Simulation summary

BiSbTe₃ in P2/m, W_Sb center, ordered alloy / r²SCAN+rVV10 (remark: the spin is unsure) / unpaired-spin count for q = 0: 3 / local magnetic moment on the W atom in charge state 0, within its PAW sphere: 2.27 μB
Ge(100)-(2×1), with one H on each dimer atom, after replacing 3.1 H per nm² by F, 1.28 nm² cell / HSE06//r²SCAN+rVV10 (remark: r2SCAN+rVV10 missed its lab check on level shifts) / shift of the vacuum level from the unmodified surface, relative to the potential deep in the slab: 1.25 eV
Ru diffusion along the Σ9 (221)[11̄0] STGB in fcc Ir / PBEsol (remark: the same calculation in r2SCAN missed its lab check; not relaxed in its magnetic state) / activation energy in the easiest direction minus the bulk value: -1.73 eV / segregation-corrected activation energy difference, Q_gb + E_seg − Q_bulk (easiest direction): -1.78 eV
4H-silicon carbide, complex of vanadium at the silicon position and sulfur at the carbon position, 4H polytype, charge 0, spin 3/2, on the quasi-cubic site of C and the quasi-cubic site of Si, about Cs symmetry, nucleus: C with 3 Si at 1.81 to 1.83 Å and 1 V at 2.04 Å, 2.04 Å from the atom with the most spin, mean of 2 alike / PBEsol on HSE06 geometries / isotropic HFCC for ¹³C: -6.69 MHz / ¹³C anisotropic hyperfine parameter b (A∥ = a + 2b): -0.97 MHz / site spin magnetisation (Voronoi-cell integration): 0.047 electrons
amorphous In-Ga-Zn oxide (In:Ga:Zn = 2:3:1), In atom (bonded to 5 O at 2.04 to 2.27 Å), defect-free, quenched sample 6 / r²SCAN (remark: such values missed their lab check, which had only other elements; a learned potential made the glass) / QCC C_Q for In-115: -296 MHz / quadrupolar asymmetry: 0.60
a 6-layer stack of MoS2 in AbA CaC AbA BcB AbA BcB stacking, sites lettered from the bottom, anions in capitals / r²SCAN+rVV10 (remark: not checked against measurements) / layer 6 contribution to the VBM (layers counted from the bottom): 5 % / K-valley conduction band edge E_c relative to the vacuum level on the upper side: -4.499 eV / proportion of the conduction-band-edge state localised in layer 1 from the bottom: 0.00 % / proportion of the conduction-band-edge state localised in layer 2 from the bottom: 100 % / proportion of the conduction-band-edge state localised in layer 3 from the bottom: 0.00 % / proportion of the conduction-band-edge state localised in layer 4 from the bottom: 0.00 %
gaseous VBr, name: vanadium monobromide / binary-encounter-Bethe (BEB) theory on Hartree-Fock orbitals with an ωB97M-V threshold (remark: not checked against measurements; its ionization threshold is unsure) / electron-impact TICS at 8 eV: 0.194 Å² / electron-impact TICS at 10 eV: 0.927 Å² / electron-impact TICS at 12 eV: 2.10 Å² / electron-impact TICS at 15 eV: 4.05 Å² / electron-impact TICS at 20 eV: 6.35 Å² / electron-impact TICS at 30 eV: 8.68 Å²
uncovered (0001) face of cobalt, surface Co atom (bonded to 9 Co, and to Ru of the adsorbate; level with the adsorbate-free surface's top heavy atom; one of 3 alike) beside intact adsorbed RuCp2, adsorption density 1.19 nm⁻² / RPBE ΔSCF on r²SCAN+rVV10 geometries (remark: its lab check passed, but had no case like this; partly dissociated, with a bond stretched by over 18%; its calibration, in a metal, may not carry over; at best metastable, as a reacted form is lower; about the mean of a spin-split line) / BE(Co 2p3/2) relative to the Fermi edge with single-line experimental calibration: 778.25 eV